a-GaZnO (Ga:Zn = 2:1), O atom (bonded to 3 Ga; 3.75 Å from the defect) at interstitial H (charge +1; as a hydroxyl; nearest metals Zn at 2.3 Å, Ga at 2.4 Å, Ga at 2.9 Å, Zn at 3.0 Å and Ga at 3.1 Å) / LAK on r2SCAN geometries (remark: such values missed their lab check; a learned potential made the glass; includes a lasting rearrangement of the glass) / oxygen-17 quadrupolar coupling C_Q: 4.77 MHz